Relaxed structures from a DFT study of interstitial Ni at the 30° Shockley partial in Ge (Fd-3m)

They can include metastable forms and reference structures, such as a clean host or a free molecule. Learned potentials proposed many of the starting structures, and made any amorphous part.

The defect in the dipole's cell (Ge576Ni, charge -2), relaxed in r2SCAN:
577
Lattice="21.4749 -19.7064 0.976 20.3655 19.7064 -0.8394 0 0 16.0607" pbc="T T T"
Ge 12.512 9.426 -0.336
Ge 28.771 10.25 -0.278
Ge 17.224 6.143 -0.162
Ge 26.498 6.956 -0.188
Ge 26.472 9.406 -0.198
Ge 14.853 10.237 -0.216
Ge 14.877 12.707 -0.191
Ge 21.945 2.858 -0.051
Ge 17.279 3.685 -0.093
Ge 24.25 3.68 -0.075
Ge 24.191 6.134 -0.135
Ge 19.547 6.957 -0.133
Ge 19.525 9.416 -0.149
Ge 21.845 10.232 -0.145
Ge 21.851 12.691 -0.115
Ge 17.218 13.518 -0.125
Ge 24.167 13.512 -0.143
Ge 24.204 15.969 -0.076
Ge 17.274 15.98 -0.045
Ge 19.616 16.809 -0.022
Ge 19.745 -0.417 0.087
Ge 15.197 0.403 0.074
Ge 22.042 0.402 0.066
Ge 12.933 -0.431 0.154
Ge 12.968 -2.903 0.287
Ge 26.887 -2.854 0.277
Ge 32.2 0.614 0.299
Ge 29.331 -6.939 0.428
Ge 10.746 -6.306 0.46
Ge 31.663 -6.07 0.529
Ge 10.74 -3.899 0.459
Ge 31.681 -3.573 0.484
Ge 8.408 -7.026 0.585
Ge 6.14 -2.895 0.702
Ge 34.077 -2.842 0.852
Ge 6.202 -0.409 0.877
Ge 3.946 0.428 0.976
Ge 41.284 -0.424 1.12
Ge 38.993 0.404 1.18
Ge 4.229 2.887 1.202
Ge 34.281 -0.407 1.288
Ge 6.599 3.688 1.281
Ge 6.646 6.156 1.368
Ge 34.54 3.77 1.481
Ge 34.584 6.202 1.532
Ge 8.994 6.944 1.58
Ge 11.344 10.278 1.641
Ge 32.296 2.849 1.726
Ge 13.711 6.138 1.747
Ge 29.959 7.007 1.676
Ge 29.94 9.444 1.701
Ge 9.599 -0.655 1.795
Ge 11.433 2.811 1.754
Ge 13.753 3.671 1.832
Ge 27.67 6.141 1.806
Ge 16.04 6.959 1.828
Ge 16.027 9.423 1.807
Ge 25.315 10.223 1.819
Ge 25.312 12.674 1.844
Ge 18.46 2.86 1.939
Ge 25.429 2.862 1.931
Ge 20.773 3.677 1.945
Ge 27.729 3.685 1.86
Ge 20.714 6.134 1.884
Ge 23.029 6.951 1.873
Ge 23.003 9.406 1.859
Ge 18.357 10.237 1.855
Ge 18.371 12.698 1.886
Ge 20.699 13.517 1.902
Ge 25.54 0.405 2.031
Ge 20.75 15.977 1.976
Ge 23.074 16.805 1.956
Ge 16.285 -0.421 2.135
Ge 23.245 -0.416 2.068
Ge 30.32 -0.307 2.085
Ge 11.747 0.383 2.134
Ge 18.585 0.406 2.093
Ge 18.752 -16.826 2.193
Ge 21.075 -15.992 2.171
Ge 21.131 -13.533 2.247
Ge 21.07 -3.69 2.21
Ge 16.42 -2.878 2.225
Ge 23.382 -2.871 2.215
Ge 16.522 -12.688 2.3
Ge 23.457 -12.711 2.263
Ge 16.526 -10.24 2.33
Ge 23.478 -10.249 2.295
Ge 18.835 -9.419 2.291
Ge 25.807 -9.43 2.344
Ge 18.813 -6.966 2.279
Ge 25.802 -6.966 2.322
Ge 14.171 -6.169 2.346
Ge 21.125 -6.147 2.268
Ge 14.128 -3.714 2.292
Ge 28.108 -3.662 2.319
Ge 28.128 -6.131 2.404
Ge 9.581 -3.012 2.433
Ge 30.422 -2.768 2.412
Ge 30.491 -10.275 2.511
Ge 11.894 -9.467 2.456
Ge 11.88 -7.028 2.48
Ni 32.378 0.621 2.53
Ge 32.836 -6.941 2.575
Ge 7.254 -6.219 2.611
Ge 7.275 -3.78 2.654
Ge 35.187 -6.162 2.783
Ge 7.577 0.375 2.801
Ge 35.233 -3.698 2.864
Ge 37.592 -2.883 2.941
Ge 2.832 -0.428 2.978
Ge 0.549 0.414 3.039
Ge 37.798 -0.414 3.163
Ge 35.507 0.422 3.296
Ge 7.799 2.824 3.27
Ge 35.663 2.896 3.444
Ge 10.174 6.083 3.624
Ge 33.423 6.994 3.562
Ge 10.17 3.586 3.686
Ge 31.127 3.804 3.693
Ge 31.1 6.226 3.672
Ge 12.509 6.942 3.726
Ge 12.513 9.427 3.679
Ge 28.787 10.236 3.735
Ge 26.51 6.959 3.821
Ge 26.479 9.41 3.815
Ge 14.851 10.243 3.803
Ge 14.869 12.714 3.829
Ge 14.949 2.853 3.885
Ge 28.875 2.873 3.874
Ge 17.272 3.677 3.924
Ge 24.26 3.678 3.934
Ge 17.218 6.138 3.854
Ge 24.202 6.134 3.878
Ge 19.541 6.954 3.882
Ge 19.524 9.414 3.864
Ge 21.845 10.233 3.869
Ge 21.858 12.692 3.896
Ge 17.209 13.525 3.894
Ge 24.177 13.512 3.869
Ge 24.225 15.972 3.933
Ge 28.952 0.408 4.01
Ge 21.955 2.859 3.962
Ge 17.26 15.989 3.971
Ge 19.6 16.809 3.997
Ge 19.79 -0.416 4.092
Ge 26.673 -0.41 4.071
Ge 15.072 0.4 4.122
Ge 22.086 0.404 4.07
Ge 22.214 -16.819 4.17
Ge 17.612 -15.992 4.225
Ge 24.553 -15.988 4.194
Ge 17.593 -3.699 4.233
Ge 24.567 -3.694 4.246
Ge 19.895 -2.872 4.205
Ge 12.765 -0.457 4.232
Ge 17.66 -13.533 4.29
Ge 24.616 -13.527 4.274
Ge 19.975 -12.707 4.263
Ge 26.955 -12.713 4.341
Ge 19.99 -10.248 4.295
Ge 15.362 -9.431 4.348
Ge 22.309 -9.428 4.299
Ge 15.343 -6.98 4.341
Ge 22.293 -6.969 4.285
Ge 17.647 -6.154 4.287
Ge 24.614 -6.153 4.313
Ge 12.97 -2.905 4.308
Ge 26.881 -2.86 4.282
Ge 13.064 -10.28 4.43
Ge 26.984 -10.243 4.365
Ge 29.334 -6.941 4.439
Ge 29.323 -9.425 4.488
Ge 10.699 -6.177 4.484
Ge 31.671 -6.079 4.545
Ge 10.683 -3.714 4.491
Ge 31.682 -3.588 4.474
Ge 8.404 -7.024 4.601
Ge 6.184 -2.926 4.707
Ge 6.4 -0.459 4.822
Ge 32.25 0.618 4.842
Ge 34.069 -2.841 4.865
Ge 4.098 0.406 4.94
Ge 41.209 -0.424 5.161
Ge 38.918 0.413 5.222
Ge 4.252 2.877 5.204
Ge 34.369 -0.407 5.307
Ge 6.613 3.68 5.275
Ge 6.655 6.151 5.372
Ge 34.552 3.757 5.484
Ge 32.272 2.924 5.644
Ge 34.578 6.194 5.55
Ge 9 6.943 5.59
Ge 29.963 6.993 5.72
Ge 29.944 9.434 5.73
Ge 11.345 10.277 5.658
Ge 11.402 2.793 5.783
Ge 13.7 6.125 5.767
Ge 27.665 6.149 5.828
Ge 16.033 6.95 5.845
Ge 16.026 9.416 5.82
Ge 25.313 10.219 5.833
Ge 13.736 3.653 5.853
Ge 27.715 3.696 5.874
Ge 20.716 6.135 5.895
Ge 23.03 6.951 5.882
Ge 23.002 9.405 5.871
Ge 18.357 10.233 5.867
Ge 18.376 12.696 5.894
Ge 25.307 12.669 5.864
Ge 20.704 13.516 5.912
Ge 30.286 -0.342 5.985
Ge 18.464 2.86 5.95
Ge 25.421 2.862 5.953
Ge 20.775 3.678 5.955
Ge 20.759 15.977 5.981
Ge 23.085 16.807 5.961
Ge 16.32 -0.423 6.1
Ge 23.232 -0.418 6.107
Ge 18.609 0.406 6.074
Ge 25.527 0.405 6.075
Ge 18.742 -16.821 6.215
Ge 21.068 -15.989 6.193
Ge 21.066 -3.692 6.227
Ge 16.424 -2.88 6.232
Ge 23.378 -2.873 6.231
Ge 21.127 -13.529 6.264
Ge 16.518 -12.694 6.313
Ge 23.453 -12.704 6.281
Ge 16.521 -10.244 6.346
Ge 23.478 -10.243 6.311
Ge 18.831 -9.423 6.308
Ge 18.809 -6.968 6.299
Ge 25.805 -6.96 6.337
Ge 21.122 -6.149 6.286
Ge 14.133 -3.719 6.312
Ge 28.107 -3.658 6.329
Ge 11.573 0.356 6.256
Ge 11.895 -9.472 6.441
Ge 25.808 -9.425 6.36
Ge 11.884 -7.035 6.442
Ge 14.175 -6.173 6.353
Ge 28.135 -6.129 6.415
Ge 30.433 -2.785 6.404
Ge 30.493 -10.276 6.524
Ge 32.837 -6.943 6.592
Ge 7.246 -6.224 6.632
Ge 9.549 -3.002 6.582
Ge 7.254 -3.788 6.702
Ge 35.183 -6.148 6.807
Ge 35.218 -3.675 6.889
Ge 2.893 -0.423 6.929
Ge 7.396 0.413 6.922
Ge 37.585 -2.882 6.97
Ge 0.603 0.414 7
Ge 37.761 -0.415 7.241
Ge 9.53 -0.649 7.256
Ge 7.764 2.847 7.302
Ge 35.462 0.43 7.364
Ge 35.649 2.901 7.471
Ge 10.166 6.087 7.643
Ge 33.423 7.005 7.581
Ge 10.152 3.593 7.708
Ge 31.156 3.713 7.699
Ge 31.125 6.167 7.704
Ge 12.505 6.941 7.743
Ge 12.513 9.425 7.694
Ge 28.773 10.244 7.743
Ge 26.497 6.958 7.839
Ge 26.472 9.407 7.831
Ge 14.854 10.238 7.815
Ge 14.879 12.708 7.836
Ge 14.964 2.853 7.896
Ge 28.872 2.889 7.886
Ge 17.28 3.683 7.936
Ge 17.225 6.141 7.866
Ge 24.19 6.135 7.893
Ge 19.547 6.956 7.895
Ge 19.526 9.415 7.878
Ge 21.846 10.232 7.883
Ge 21.853 12.691 7.912
Ge 17.22 13.518 7.904
Ge 24.169 13.511 7.885
Ge 29.054 0.435 7.968
Ge 21.944 2.858 7.978
Ge 24.248 3.68 7.95
Ge 17.28 15.98 7.979
Ge 24.206 15.968 7.951
Ge 19.622 16.807 8.007
Ge 19.744 -0.418 8.116
Ge 26.751 -0.406 8.073
Ge 15.195 0.403 8.103
Ge 22.043 0.401 8.091
Ge 22.229 -16.819 8.176
Ge 17.604 -15.988 8.246
Ge 24.568 -15.99 8.197
Ge 17.585 -3.696 8.25
Ge 19.887 -2.873 8.222
Ge 12.932 -0.432 8.184
Ge 17.654 -13.53 8.309
Ge 24.622 -13.528 8.281
Ge 19.973 -12.707 8.281
Ge 26.963 -12.721 8.35
Ge 19.99 -10.248 8.311
Ge 22.31 -9.426 8.315
Ge 22.297 -6.966 8.3
Ge 17.637 -6.152 8.305
Ge 24.62 -6.148 8.328
Ge 24.569 -3.687 8.26
Ge 12.968 -2.904 8.316
Ge 26.891 -2.86 8.297
Ge 13.046 -10.255 8.448
Ge 26.986 -10.249 8.378
Ge 15.356 -9.434 8.365
Ge 15.331 -6.983 8.359
Ge 29.323 -9.428 8.503
Ge 29.329 -6.943 8.455
Ge 10.746 -6.307 8.489
Ge 10.739 -3.9 8.489
Ge 31.663 -3.587 8.495
Ge 8.409 -7.03 8.611
Ge 31.665 -6.083 8.56
Ge 6.141 -2.894 8.729
Ge 34.038 -2.824 8.902
Ge 6.206 -0.408 8.901
Ge 3.953 0.429 8.997
Ge 41.305 -0.427 9.145
Ge 39.023 0.414 9.2
Ge 4.232 2.888 9.231
Ge 6.601 3.689 9.31
Ge 34.262 -0.375 9.376
Ge 6.647 6.157 9.398
Ge 34.559 3.757 9.524
Ge 34.577 6.197 9.569
Ge 8.996 6.944 9.61
Ge 29.95 7.018 9.705
Ge 29.936 9.453 9.729
Ge 11.347 10.275 9.672
Ge 9.598 -0.654 9.823
Ge 11.434 2.81 9.783
Ge 32.248 3.002 9.752
Ge 13.712 6.136 9.777
Ge 27.662 6.152 9.838
Ge 16.031 9.417 9.833
Ge 25.314 10.224 9.849
Ge 13.754 3.67 9.863
Ge 27.711 3.697 9.897
Ge 20.714 6.135 9.913
Ge 16.042 6.955 9.857
Ge 23.028 6.952 9.902
Ge 23.002 9.407 9.888
Ge 18.36 10.234 9.883
Ge 18.377 12.695 9.912
Ge 25.312 12.675 9.874
Ge 20.704 13.515 9.93
Ge 18.459 2.86 9.969
Ge 25.417 2.866 9.963
Ge 20.772 3.678 9.974
Ge 20.758 15.974 10.003
Ge 23.08 16.805 9.984
Ge 23.239 -0.417 10.094
Ge 30.092 -0.38 10.058
Ge 18.582 0.406 10.121
Ge 25.534 0.409 10.054
Ge 18.761 -16.818 10.222
Ge 21.083 -15.988 10.201
Ge 21.067 -3.691 10.24
Ge 23.378 -2.872 10.245
Ge 16.284 -0.421 10.164
Ge 11.747 0.382 10.164
Ge 21.134 -13.529 10.276
Ge 16.518 -12.694 10.335
Ge 23.461 -12.708 10.293
Ge 23.479 -10.246 10.325
Ge 18.832 -9.423 10.322
Ge 18.81 -6.968 10.309
Ge 21.123 -6.148 10.298
Ge 14.127 -3.714 10.322
Ge 16.419 -2.878 10.255
Ge 16.52 -10.244 10.362
Ge 25.809 -9.429 10.374
Ge 25.8 -6.964 10.354
Ge 14.17 -6.169 10.376
Ge 28.129 -6.138 10.436
Ge 28.088 -3.671 10.353
Ge 30.41 -2.809 10.434
Ge 32.25 0.65 10.405
Ge 30.492 -10.275 10.541
Ge 11.892 -9.466 10.488
Ge 11.879 -7.026 10.511
Ge 9.581 -3.011 10.462
Ge 32.841 -6.944 10.604
Ge 7.253 -6.217 10.637
Ge 7.275 -3.778 10.682
Ge 35.193 -6.159 10.81
Ge 7.576 0.375 10.83
Ge 35.234 -3.69 10.893
Ge 37.608 -2.895 10.972
Ge 2.852 -0.429 11
Ge 0.578 0.415 11.058
Ge 37.891 -0.434 11.194
Ge 35.625 0.388 11.31
Ge 7.8 2.823 11.3
Ge 35.689 2.876 11.482
Ge 33.425 6.999 11.601
Ge 10.171 3.584 11.716
Ge 31.104 3.879 11.732
Ge 10.175 6.082 11.654
Ge 31.084 6.287 11.72
Ge 12.514 9.425 11.71
Ge 12.51 6.94 11.757
Ge 26.476 9.415 11.847
Ge 14.855 10.235 11.827
Ge 28.781 10.248 11.761
Ge 14.949 2.853 11.915
Ge 28.869 2.887 11.902
Ge 17.218 6.137 11.884
Ge 24.198 6.137 11.909
Ge 19.542 6.954 11.912
Ge 26.505 6.963 11.856
Ge 19.525 9.413 11.894
Ge 21.846 10.232 11.899
Ge 14.877 12.704 11.851
Ge 21.859 12.692 11.928
Ge 17.217 13.514 11.922
Ge 24.178 13.513 11.9
Ge 28.898 0.414 12.035
Ge 21.951 2.861 11.994
Ge 17.272 3.677 11.955
Ge 24.257 3.681 11.97
Ge 17.273 15.975 12.001
Ge 24.226 15.972 11.964
Ge 19.612 16.805 12.024
Ge 19.785 -0.416 12.119
Ge 26.63 -0.408 12.11
Ge 22.08 0.405 12.098
Ge 22.222 -16.818 12.199
Ge 24.559 -15.986 12.223
Ge 19.894 -2.872 12.236
Ge 15.072 0.401 12.152
Ge 17.627 -15.988 12.256
Ge 17.664 -13.53 12.323
Ge 24.619 -13.524 12.303
Ge 19.98 -12.706 12.294
Ge 19.99 -10.247 12.326
Ge 22.31 -9.427 12.33
Ge 22.292 -6.968 12.316
Ge 17.647 -6.153 12.318
Ge 24.613 -6.152 12.345
Ge 17.592 -3.698 12.263
Ge 24.561 -3.693 12.278
Ge 12.97 -2.904 12.339
Ge 26.875 -2.857 12.32
Ge 12.765 -0.456 12.262
Ge 26.958 -12.712 12.37
Ge 26.986 -10.241 12.396
Ge 15.362 -9.428 12.38
Ge 15.342 -6.977 12.372
Ge 13.064 -10.274 12.463
Ge 29.325 -9.425 12.519
Ge 29.334 -6.94 12.473
Ge 10.697 -6.173 12.514
Ge 10.682 -3.711 12.521
Ge 31.684 -3.589 12.514
Ge 8.401 -7.015 12.629
Ge 31.674 -6.084 12.572
Ge 6.185 -2.926 12.737
Ge 34.079 -2.849 12.904
Ge 6.402 -0.459 12.855
Ge 4.101 0.406 12.973
Ge 32.295 0.639 12.979
Ge 41.261 -0.429 13.18
Ge 38.988 0.411 13.241
Ge 4.253 2.877 13.236
Ge 34.451 -0.415 13.309
Ge 6.614 3.68 13.306
Ge 6.656 6.151 13.402
Ge 34.578 3.752 13.518
Ge 34.584 6.194 13.585
Ge 9.001 6.942 13.62
Ge 32.27 2.999 13.663
Ge 11.345 10.278 13.688
Ge 11.403 2.792 13.814
Ge 13.7 6.125 13.798
Ge 29.946 7.031 13.76
Ge 16.026 9.415 13.85
Ge 29.935 9.462 13.76
Ge 13.736 3.652 13.883
Ge 27.722 3.693 13.92
Ge 20.716 6.136 13.927
Ge 27.663 6.149 13.859
Ge 16.034 6.949 13.875
Ge 23.029 6.951 13.916
Ge 23.001 9.405 13.903
Ge 18.358 10.231 13.899
Ge 25.312 10.221 13.866
Ge 18.377 12.693 13.928
Ge 25.306 12.671 13.897
Ge 20.705 13.515 13.944
Ge 30.231 -0.347 13.991
Ge 18.463 2.862 13.982
Ge 25.423 2.865 13.987
Ge 20.774 3.679 13.988
Ge 20.759 15.976 14.015
Ge 23.085 16.808 13.993
Ge 16.321 -0.422 14.13
Ge 23.217 -0.417 14.136
Ge 18.61 0.407 14.105
Ge 25.505 0.408 14.119
Ge 18.755 -16.82 14.245
Ge 21.078 -15.986 14.222
Ge 21.132 -13.526 14.295
Ge 16.522 -12.692 14.346
Ge 23.458 -12.701 14.311
Ge 23.481 -10.24 14.342
Ge 18.832 -9.423 14.339
Ge 18.809 -6.968 14.329
Ge 21.121 -6.149 14.317
Ge 14.133 -3.716 14.343
Ge 21.065 -3.692 14.258
Ge 16.424 -2.878 14.262
Ge 23.375 -2.872 14.265
Ge 11.573 0.356 14.287
Ge 16.522 -10.242 14.377
Ge 25.811 -9.421 14.391
Ge 25.808 -6.955 14.369
Ge 14.176 -6.17 14.384
Ge 28.138 -6.121 14.449
Ge 28.107 -3.646 14.367
Ge 30.443 -2.788 14.445
Ge 11.893 -9.465 14.472
Ge 11.884 -7.029 14.471
Ge 30.493 -10.277 14.556
Ge 32.837 -6.941 14.626
Ge 9.548 -3.001 14.613
Ge 7.245 -6.223 14.665
Ge 7.253 -3.787 14.735
Ge 35.191 -6.169 14.825
Ge 35.238 -3.707 14.917
Ge 37.599 -2.893 14.991
Ge 2.895 -0.423 14.967
Ge 0.607 0.414 15.041
Ge 7.393 0.413 14.957
Ge 37.817 -0.426 15.222
Ge 9.529 -0.649 15.29
Ge 7.763 2.847 15.334
Ge 35.534 0.397 15.393
Ge 35.652 2.882 15.513
Ge 33.423 7.013 15.611
Ge 10.152 3.592 15.738
Ge 10.165 6.087 15.674
Ge 31.121 6.184 15.717
Ge 31.189 3.735 15.782
Ge 12.504 6.942 15.773
Ge 14.964 2.853 15.927
Ge 28.905 2.868 15.913
Ge 26.743 -0.402 16.104
Ge 29.065 0.408 16.07
Ge 22.23 -16.819 16.209
Ge 24.568 -15.99 16.229
Ge 17.604 -15.994 16.273
Ge 17.658 -13.534 16.338
Ge 24.623 -13.528 16.312
Ge 19.974 -12.709 16.311
Ge 19.991 -10.249 16.341
Ge 22.31 -9.427 16.346
Ge 22.297 -6.968 16.33
Ge 17.638 -6.15 16.335
Ge 17.586 -3.694 16.28
Ge 24.571 -3.688 16.291
Ge 19.889 -2.872 16.253
Ge 26.963 -12.72 16.38
Ge 26.987 -10.248 16.41
Ge 15.359 -9.429 16.396
Ge 15.333 -6.979 16.389
Ge 24.618 -6.148 16.36
Ge 13.05 -10.249 16.475
Ge 29.324 -9.425 16.533
